DFT results

PBE0-D3(BJ)//ωB97X-D3(BJ) gives the gas-phase dissociative ionization e⁻ + TiCpBr3 → TiBr3 + Cp⁺ + 2 e⁻ (remark: not checked against measurements) an E_th (thermochemical, 0 K) of 11.38 eV.

r²SCAN ΔSCF on r²SCAN+rVV10 geometries predicts that a C atom (bonded to O and 2 C, and to O of the surface) of intact adsorbed hexafluoroacetylacetone (enol) on bare monoclinic HfO2(-111) (coverage 0.76 per nm²) (remark: not checked against measurements; at best metastable, as a reacted form is lower) has a C 1s binding energy shift relative to C bonded to O and 2 C in gas-phase Hhfac (heavy-atom neighbors at 1.31, 1.36 and 1.52 Å) of -0.09 eV, an initial-state part of the C 1s shift (relative to C bonded to O and 2 C in gaseous Hhfac, 1.31, 1.36 and 1.52 Å from its heavy neighbours) of 0.93 eV and a final-state (screening) part of the C 1s shift (relative to C bonded to O and 2 C in gaseous Hhfac, 1.31, 1.36 and 1.52 Å from its heavy neighbours) of -1.02 eV.

DFT-r2SCAN gives H diffusion in bulk hcp Ru (remark: this method missed its lab check) a substitutional hydrogen energy relative to the most stable hydrogen state there of 2.39 eV and a relative stability of the H interstitial (energy above the lowest-energy H state there) of 0.00 eV.

scalar-relativistic r²SCAN gives a pair of neutral As and Tl atoms in vacuum (lowest electronic state found, relative to the separated-atom limit) (remark: not checked against measurements; lacks spin-orbit coupling, which matters here) a two-body interaction energy at 1.1 Å separation of 139.1 eV, a two-body interaction energy at 1.2 Å separation of 87.82 eV, a two-body interaction energy at 1.3 Å separation of 55.91 eV, a two-body interaction energy at 1.4 Å separation of 35.67 eV, a two-body interaction energy at 1.5 Å separation of 22.61 eV and a two-body interaction energy at 1.6 Å separation of 14.11 eV.

scalar-relativistic PBE0 predicts that an isolated pair of neutral Kr and Ru atoms (lowest electronic state found, relative to the separate atoms) (remark: not checked against measurements; the basis may hold a barely bound electron too tightly) has a two-body interaction energy at 0.35 Å separation of 6518.9 eV.

r²SCAN-D4//ωB97X-D3(BJ) predicts that the gas-phase dissociative electron attachment e⁻ + InMe(nPr) → In(nPr) + CH3⁻ (remark: not checked against measurements) has an E_th (thermochemical, 0 K) of 1.28 eV.

ωB97X-D3(BJ) predicts that the reactant complex of the gas-phase reaction HfCpCl3 + Si(NH2)(OSiH3)3 → Hf(NH2)Cl3 + Si(OSiH3)3(cyclo[CHCHCHCHCH]) (singlet; second reactant: a molecular model of an amino group on oxide; surface modeled: silicon oxynitride) has a Si–C distance (bond formed in the reaction) of 3.61 angstrom and a Mayer bond order of the Si–C bond formed in the reaction of 0.00.

RPBE + harmonic transition-state theory on rescaled rev-vdW-DF2 geometries and vibrations gives B diffusing outward at the Cu(111) surface (2.0 B/nm², subsurface (≤ 2.15 Å deep) → surface, most stable site of each) (remark: not checked against measurements) a log₁₀[k(200 °C)/s⁻¹] of 3.5, a log₁₀[k(300 °C)/s⁻¹] of 5.2 and a log₁₀[k(400 °C)/s⁻¹] of 6.4.

rev-vdW-DF2 gives the reaction Al(acac)(CH3)* → Al(acac)* + CH3* on Mo(321) (acac: acetylacetonate) (remark: this method missed its lab check) an E_a from the adsorbed reactant of 0.20 eV.

r²SCAN-D4//ωB97X-D3(BJ) gives the gas-phase dissociative ionization e⁻ + Ni(EtCp) → Ni⁺ + EtCp + 2 e⁻ (remark: not checked against measurements) an E_th (thermochemical, 0 K) of 10.92 eV.

HISS gives the N_O defect in a-In-Ga-Zn-O with a cation ratio of In:Ga:Zn = 1:1:2 (O site with bonds to Ga (1.86, 1.88 Å) and Zn (1.99 Å) before defect formation, ε_F at the CBM, μ = ½E(N2) and ½E(O2)) (remark: a learned potential made the glass; not checked against measurements, and a related check on crystals missed; one site in one model; includes a lasting rearrangement of the glass) an E_form, charge state +1 of 6.69 eV.

harmonic transition-state theory on optB88-vdW//rev-vdW-DF2 predicts that the reaction CH3NHCCH2* → CH2CNHCH2* + H* on Co/Si-terminated CoSi(100) (remark: the same calculation in rev-vdW-DF2 missed its lab check on barriers) has a base-10 logarithm of the forward reaction rate constant in s⁻¹ at 200 °C of 3.0, a base-10 logarithm of the forward reaction rate constant in s⁻¹ at 300 °C of 4.6, a base-10 logarithm of the forward reaction rate constant in s⁻¹ at 400 °C of 5.8 and a log10 of the site-normalized backward rate constant in s⁻¹ at unit coverages, 300 °C of 7.8.

B2GP-PLYP-D3(BJ)//ωB97X-D3(BJ) predicts that gaseous IrCl(NH2)⁺ (triplet, cation of: amidochloroiridium) has an electronic energy of the quintet relative to the triplet of 0.62 eV.

optB88-vdW//rev-vdW-DF2 gives C2H6 adsorbed on Ni-terminated δ-Ni2Si(100) (axes b < a < c) (remark: the same calculation in rev-vdW-DF2 missed its lab check) an adsorption energy ΔE_ads (exothermic negative) of -0.40 eV and an E_f (vs. CH4(g), H2(g)) of 0.31 eV.

r²SCAN+rVV10 gives an inhibitor layer of pyrrole (bound by pyrrole + OH* → C4H4N* + H2O) on amorphous SiO2 with 4.1 OH/nm² (surface cell area 1.45 nm²) (remark: this method missed its lab check on layers' densities and losses; one patch of a glass that a learned potential made; the slab has a lower form; this layer may not form) a reaction energy per added molecule from 0 to 0.7 per nm² of 0.33 eV, a reaction energy per added molecule from 0.7 to 1.4 per nm² of 0.42 eV and a reaction energy per added molecule from 1.4 to 2.1 per nm² of 0.61 eV.

DFT-HSE06 predicts that interstitial O in a stack of amorphous HfO2 and amorphous SiO2 between TiN(001) electrodes with 1.7 more O per nm² (10.5 Å from the electrode's outer plane at interface 1 (with the amorphous HfO2) and 1.7 Å from the boundary between the oxides, in the amorphous HfO2, 8.6×10¹³ per cm²) (remark: one site in one model; the defect moves or rebonds away from this site; includes a wider rearrangement of the stack; only one void was searched; not checked against measurements) has a defect formation energy at the electrode Fermi level, referenced to O2 molecules of -5.40 eV.

HSE06 on r²SCAN geometries predicts that an O atom (neighbours Zn at 1.91 Å (which has 3 O), Zn at 1.92 Å (4 O), Zn at 2.05 Å (4 O), In at 2.13 Å (6 O); 2.56 Å from the defect) at an O vacancy holding one H (charge +1; as H on metal; the missing O was bonded to 2 In and 2 Zn; nearest metals Zn at 1.9 Å, In at 2.1 Å, In at 2.3 Å, Zn at 2.9 Å and Zn at 3.5 Å) in amorphous InZnO_x (In/Zn = 1/2) (remark: such values missed their lab check; a learned potential made the glass; the sign means little, as η is near 1) has a ¹⁷O QCC (C_Q) of -2.24 MHz and an EFG asymmetry parameter η of 0.82.

r²SCAN-D4//ωB97X-D3(BJ) gives O⁺ fragment ion production via e⁻ + POCl3 → PCl3 + O⁺ + 2e⁻ in the gas phase (remark: not checked against measurements) an E_th (thermochemical, 0 K) of 19.03 eV.

ωB97M-V/SMD//B3LYP-D4 with 12 explicit outer waters and a learned potential's vibrations predicts that the aqueous conversion of [Sr(SO4)(H2O)7] (capped square antiprismatic, singlet, ligand bound by 2 sulfuryl O) to [Sr(SO4)(H2O)6] (dodecahedral, singlet, ligand bound by 2 sulfuryl O) (balanced by liquid water; ligand, in any protonation state: sulfate) (remark: not checked against measurements; unsure by about 10 kJ/mol) has a standard Gibbs energy change at 25 °C of 28.0 kJ/mol.

B2GP-PLYP-D3(BJ)//ωB97X-D3(BJ) gives the gas-phase dissociative ionization e⁻ + S(OMe)2 → S(OMe)⁺ + OCH3 + 2 e⁻ (remark: not checked against measurements) an E_th (thermochemical, 0 K) of 11.46 eV.

r²SCAN+rVV10 predicts that Ba-doped polar orthorhombic ZrO2 (Pca2₁) with Ba on 9.38% of cation sites and charge-compensating vacancies on 4.69% of O sites (stress-free, Zr29Ba3O61 SQS supercell, one configuration) (remark: not checked against measurements; the polar phase is strongly distorted) has a unit-cell parameter a of 5.293 angstrom, a b of 5.123 angstrom and a c-axis length of 5.183 angstrom.

r²SCAN+rVV10 gives F-covered cubic TaN(100) at a coverage of 15.6 F atoms/nm², starting from the clean surface (0.77 nm² supercell) (remark: a rebuilt layer, which a real surface needn't reach; from a provisional projection; r2SCAN+rVV10's magnetism here may be an artefact; the slab may be too thin; the starting surface has a lower form) an average ICOHP of uncleaved tantalum–nitrogen back bonds before the surface is modified (raised surface Ta with 1 added F attached) of -3.28 eV and a mean post-modification ICOHP of the unbroken back bonds to nitrogen for a lifted surface tantalum atom bonded to 1 of the added fluorine atoms of -3.86 eV.

HSE06-D3//r²SCAN+rVV10 predicts that iPrOH adsorbed on hydroxylated monoclinic ZrO2(-111), with 4.5 bridging OH per nm² (molecularly adsorbed at 0.75 per nm²) (remark: not checked against measurements; a bond of the surface opens) has an adsorbate binding energy E_b (more negative = stronger binding) of -1.46 eV.

rev-vdW-DF2 predicts that the band of the N-H stretch of weakly hydrogen-bonded NH bonded to Hf and Si (one mode per cell) at the reacting site after the step N-H* + Hf(NEtMe)4 → N-Hf(NEtMe)3* + HNEtMe on (0001) surface of β-Si3N4 bearing 6.0 NH2 and 6.0 NH per square nanometer (1.5 nm² surface cell) (remark: not checked against measurements; the product may have lower forms) has an out-of-plane IR intensity per cell of 5.1 km/mol.